Computed values

According to r2SCAN+rVV10, an inhibitor layer of butanethiol (bound by BuSH → C4H9S* + H*) on bare CoSi2(111) with the surface stacking sequence Si/Co/Si (1.10 nm² cell, 0.9 molecules per nm²) has a ⟨d(S–Co)⟩ for bonds to the surface of 2.31 Å, a ⟨d(S–Si)⟩ for bonds to the surface of 2.18 Å, a mean Bader charge of the largest adsorbed fragment of a molecule of -0.52 e and a change in the cell's dipole moment from the uninhibited surface (positive if its positive end points outward) of 0.49 e Å.